DFT results

crystal & symmetry & system & method & remark & result \\
\hline
amorphous indium-zinc oxide (1:3 In:Zn) & - & In atom (bonded to 6 O; 3.64 Å from the defect) at an O vacancy (charge 0; the missing O was bonded to 4 Zn; nearest metals Zn at 1.5 Å, Zn at 1.9 Å, Zn at 2.2 Å, Zn at 2.3 Å and Zn at 3.3 Å) & r²SCAN & such values missed their lab check, which had only other elements; a learned potential made the glass; includes a lasting rearrangement of the glass & C_Q(¹¹⁵In) -127 MHz; electric-field-gradient (EFG) asymmetry η 0.37 \\
an O vacancy in a stack of monoclinic HfO2(010) between TiN(001) electrodes & - & 4.4 Å from the electrode's outer plane at interface 1, in the monoclinic HfO2, at a site bonded to 4 Hf, 9.4×10¹³ per cm² & HSE06 & one site in one model; not checked against measurements & formation energy with EF at the electrode Fermi level, relative to O₂ molecules 5.97 eV; scavenging reaction energy, this site's O to an inner N site of the electrode with the N pushed interface-ward or into the interface, negative if favorable 6.34 eV; energy change on transferring O from this site to a pre-existing N vacancy in the gate metal (negative if favorable) 1.96 eV; energy to move O from this site to the nearer interface (negative if favorable) 0.12 eV \\
polar orthorhombic ZrO₂ with Ce substituting for 6.25% of the cations & - & (111) film at +2% biaxial strain, one quasi-random Zr30Ce2O64 cell & r²SCAN+rVV10 & - & volume per cation 35.18 Å³; mean polar shift of the anions from ideal fluorite positions 0.254 angstrom; σ∥ (mean in-plane stress, tensile positive) 6.3 GPa \\
the reaction TiCl2* → TiCl* + Cl* on Al-terminated Al3Ti(110) & - & - & optB88-vdW//rev-vdW-DF2 & the same calculation in rev-vdW-DF2 missed its lab check & barrier height from the adsorbed reactant to the transition state 0.84 eV \\
a free-standing (-101) film of 8 cation layers cut from monoclinic (P21/c) HfO2 & - & in-plane lattice relaxed, with areas as cut, bare & HSE06 on r²SCAN+rVV10 geometries & not checked against measurements; the k-mesh can miss a band edge & χ (bulk CBM, two-surface average) 2.17 eV \\
SiCl₃I(a) → SiCl₃(a) + I(a) on the Si-terminated (101̄2) face of NbSi₂ & - & - & harmonic transition-state theory on RPBE//rev-vdW-DF2 & - & log10 of the backward rate constant in site⁻¹ s⁻¹ at 300 °C and unit coverages 1.4; log10 of the reactive uptake coefficient per gas-surface collision at T = 300 °C -9.7 \\
gas-phase oxidative addition RhCp(CO) + CH3OH → RhH(CH3O)Cp(CO) & - & - & PW6B95-D3(BJ)//ωB97X-D3(BJ) & the same calculation in ωB97M-V missed its lab check on activation energies & singlet TS enthalpy relative to isolated reactants (T = 298 K) 12.5 kJ mol⁻¹ \\
RhI adsorbed on Rh(111) & - & - & rev-vdW-DF2 & - & minimum Rh(ads)-Rh(surf) bond distance 2.46 angstrom; shortest adsorbate-to-substrate I–Rh bond distance 2.67 angstrom; r(Rh–I) within the adsorbate 2.68 angstrom \\
bare W(110) & - & reaction Si(nBu)(OH)3 → Si(nBu)(OH)2* + OH* (Si(nBu)(OH)3 = butyltrihydroxysilane), 1.13 nm² cell & r²SCAN+rVV10 & - & Si–O separation at the saddle point for the bond that breaks 2.55 angstrom; lower limit on the imaginary-mode wavenumber at the TS 186 cm-1 \\
beta-Si3N4 & P63/m & Hg on Si's site, net spin 2 μB at charge 0 and 1 μB at charge -1 & HSE06 & such values missed their lab check & full width at half maximum of the emission band at 0 K for electron capture at charge 0 0.44 eV \\
amorphous Al₂O₃ surface bearing 7.2 OH groups per nm² & - & reaction OH* + triazole → C2H2N3* + H2O (triazole = 1,2,4-triazole), 1.11 nm² cell & optB88-vdW//r²SCAN+rVV10 & r2SCAN+rVV10 missed its lab check on barriers; a lower path may exist; one patch of a glass that a learned potential made; other bonds change too; the slab has a lower form & ETS − E(separated reactants) -0.37 eV \\
Sc-doped polar orthorhombic HfO₂ (Pca2₁) with Sc on 6.25% of cation sites and charge-compensating vacancies on 1.56% of O sites & - & (001) film at -1% biaxial strain, one quasi-random Hf30Sc2O63 cell, single domain, axis 1 the long one and 3 along the polarization as counted from fluorite & r²SCAN & not checked against measurements & elastic stiffness C44 92 GPa; elastic stiffness C55 93 GPa; elastic stiffness C66 134 GPa \\
rutile GeO₂ & P4₂/mnm & tantalum on the germanium site (TaGe) & DD-RSH-CAM & this method missed its lab check on levels & ZPL (h⁺ capture at q = 0) 4.55 eV; relaxation energy for hole capture in charge state 0 0.88 eV; mean energy of the phonons coupled to hole capture by a centre of charge 0 91 meV; lower bound on the Huang–Rhys factor S for hole capture in charge state 0 9.7; classical barrier height Eb for nonradiative h⁺ capture at q = 0 3.85 eV; luminescence band maximum for radiative capture of a hole by the defect with charge 0 3.67 eV \\
Si & - & aluminum–carbon defect pair (Al_Si–Cᵢ), charge 0, spin 1/2, about C2v symmetry, nucleus: Si with 4 Si at 2.35 to 2.36 Å, 8.95 Å from the atom with the most spin, mean of 4 alike & r²SCAN on HSE06 geometries & - & Voronoi spin population of the atom 0.003 electrons \\
InGaZnO₄ & P2/m & aluminum–lithium defect pair (AlZn–LiZn), Ga and Zn ordered in rows, charge 0, atom: O with 2 Ga at 1.87 to 2.03 Å, 1 Li at 1.96 Å and 1 Zn at 1.96 Å, 2.0 Å from the defect & r²SCAN ΔSCF & such values missed their lab check & O 1s core-level shift relative to the same site in the perfect crystal -0.36 eV; O 1s core-level shift with respect to the site-averaged pristine bulk value -0.28 eV; initial-state contribution to the O 1s core-level shift relative to the same site in the perfect crystal -0.45 eV; final-state term of the O 1s CLS (referenced to the equivalent site in the defect-free bulk) 0.09 eV \\
2H-WS2 (P63/mmc) with P on 1.56% of the S sites (5.7×10²⁰ cm⁻³) & - & bulk layered crystal, periodic array of neutral dopants, at the undoped r2SCAN+rVV10 lattice, no spin-orbit coupling & HSE06 on r²SCAN+rVV10 geometries & not checked against measurements & Fermi velocity relative to that of the undoped band, corrected for supercell zone folding 0.98; spectral weight of the unfolded band at the Fermi surface 80 %; projection of the band onto P atoms at the Fermi surface 5.4 %; projection of the pristine host band onto the atom the dopant replaces, at the Fermi surface 0.5 % \\
the gas-phase dissociation HNEt2 → NHEt + C2H5 & - & parent molecule: diethylamine & CCSD(T)//ωB97X-D3(BJ) & not checked against measurements & BDE(0 K) 3.46 eV \\
otherwise clean mixed-dimer InP(001)-(2×4) surface & - & reaction C2H5* → H* + C2H4(g) (β-hydride elimination; the group's β H atom goes to a surface P atom that is bonded to its site) at the two atoms of one dimer (In-C2H5 and bare P), 2.77 nm² cell & rev-vdW-DF2//r²SCAN+rVV10 & not checked against measurements & E_act 1.07 eV; Ea,rev (from adsorbed products) 0.37 eV \\
bare copper(111) & - & reaction [C3H6Cl2Si]H* + RuO4 → [C3H6Cl2Si]ORuO2(OH)* at a full inhibitor layer of trichloro(propyl)silane (bound by Si(nPr)Cl3 → SiC3H7Cl2* + Cl*; 2.0 per nm²), 1.48 nm² cell & r²SCAN+rVV10 & an unconfirmed saddle & net Bader charge of the reacting C atom at the TS -0.86 e; net Bader charge of the reacting H atom at the TS 0.48 e \\
unsupported 8-cation-layer (011) slab cleaved from ferroelectric o-Hf₀.₅Zr₀.₅O₂ (Pca21) & - & polar axis c, Hf and Zr in alternate planes, with 3 NH3 taken up on each face per 37 Å² cell & PBEsol on r²SCAN+rVV10 geometries & not checked against measurements; includes the effect of the field from its faces' net charge & surface excess energy per unit area relative to the parent crystal and gaseous NH₃ at 0 K, averaged over both sides 0.404 J m-2; energy measured from the monoclinic (P21/c) bulk and a reservoir of free NH₃ at 0 K 173.3 meV per cation \\
wurtzite GaN with Sc on 25% of the cation sites & - & stress-free, one quasi-random Ga36Sc12N48 cell, single domain & PBEsol & not checked against measurements & elastic stiffness C11 286 GPa; elastic stiffness C12 136 GPa; elastic stiffness C13 116 GPa; elastic stiffness C33 256 GPa; elastic stiffness C44 76 GPa \\
the first transition state in the aqueous cleavage of the Si-O bond of Si(OH)2(O⁻)-OSiH3 (a cluster model of SiO2 in an alkali) by HF with H3O⁺ & - & 3 further explicit waters, etchant at 1 mol/L, its parts already together, associative path; at this point: Si-F forms & B3LYP-D4/C-PCM & - & d(Si–O) for the bond to the leaving group 1.648 angstrom; absolute value of the imaginary frequency 162 cm-1; bond-forming Si–F distance 2.270 angstrom; ∠(forming bond, bond to LG) 178 ° \\
zinc blende Al0.83Sc0.17N with In on 12.5% of the cation sites & - & stress-free, one quasi-random Al34Sc8In6N48 cell & PBEsol & not checked against measurements & energy relative to the wurtzite phase 57.9 meV per formula unit \\
Mg2Cu & Fddd & with a the shortest axis and c the longest & PBEsol & not checked against measurements & ballistic conductance per unit area across the (111) plane 0.595 ×10¹⁵ S/m²; direction-averaged specific Sharvin conductance 0.568 ×10¹⁵ S/m² \\